According to r2SCAN meta-GGA, CaB₂O₆ (Immm, no. 71) has a theoretical density of 2.36 g/cm^3 and an atomization energy per atom of 5.48 eV atom⁻¹.